formula, space group, system, functional, calculated energy gap [eV], experimental value
YNbO4, P-4m2, at 5 GPa, r²SCAN, 2.08, YNbO4 (C2/c) at ambient pressure: optical gap = 4.3 eV (luminescence excitation spectrum)
cubic perovskite LaAlO3, -, -, r2SCAN+D3(BJ), 4.02, LaAlO3 (perovskite): band gap = 5.6 eV (d-state bandgap)
Al3InSb2As2, Pmm2, -, GGA-PBEsol, 0.37, -
Sc3GaO6, R3, at 8 GPa, PBE0, 7.21, -